r²SCAN+rVV10 run on a single Ru adatom on two layers of pseudomorphic Ag on Ru(0001) (remark: the adatom is metastable, as it's lower once it enters or rearranges the surface; the added element's arrangement is assumed) finished: distance to the nearest Ag atom (at its lowest site) = 2.68 Å, height above the clean surface's outermost atom (at its lowest site) = 2.12 Å, Bader charge (at its lowest site) = 0.18 e, magnitude of its Hirshfeld spin moment (at its lowest site) = 2.74 μB
r²SCAN+rVV10 run on single W atom adsorbed at a close-packed step of Ag(100) (remark: the adatom is metastable, as it's lower once it enters or rearranges the surface) finished: distance to the nearest Ag atom (at the step's foot) = 2.77 Å, Bader charge (at the step's foot) = 0.32 e, magnitude of its Hirshfeld spin moment (at the step's foot) = 3.85 μB